[DD-PBE0 on HSE06 geometries] monoclinic ZrO2 (space group P21/c), C on O's site, charge -1, spin 1/2, on the O site with 4 Zr at a mean 2.21 Å, about C1 symmetry, nucleus: Zr with 6 O at 2.07 to 2.32 Å and 1 C at 2.19 Å, 2.19 Å from the atom with the most spin (remark: this charge is never the stable one): ⁹¹Zr quadrupole coupling constant C_Q = -26.2 MHz, Voronoi spin population of the atom = 0.024 electrons